Simulation summary

Task: estimate the r2SCAN+rVV10 result for a-Si–H (78 at.% Si and 22 at.% H, density 2.140 g/cm³) (remark: a learned potential made the glass; this method failed its lab check; its conductivities tend to be low).
Answer: thermal conductivity at 600 K from Allen-Feldman theory 0.645 W/m·K

Task: estimate the r2SCAN+rVV10 result for amorphous Si57Ca43 oxide (remark: a learned potential made the glass; this method failed its lab check; its conductivities tend to be low).
Answer: thermal conductivity at 100 K from Allen-Feldman theory 0.450 W/m·K, thermal conductivity at 150 K from Allen-Feldman theory 0.603 W/m·K, thermal conductivity at 200 K from Allen-Feldman theory 0.701 W/m·K, thermal conductivity at 250 K from Allen-Feldman theory 0.767 W/m·K, thermal conductivity at 400 K from Allen-Feldman theory 0.880 W/m·K and thermal conductivity at 500 K from Allen-Feldman theory 0.919 W/m·K